Computed values

compound  case  functional  paramagnetic DMFT band gap [eV]  largest persistent on-site moment along one axis in the paramagnetic DMFT solution [μ_B]  largest DMFT instantaneous local moment m_inst along the spin quantisation axis [μ_B]
spinel MgCr2S4  double counting: following, kelvin: 600  PBEsol+DMFT at 600 K, paramagnetic  1.6  3.1  3.33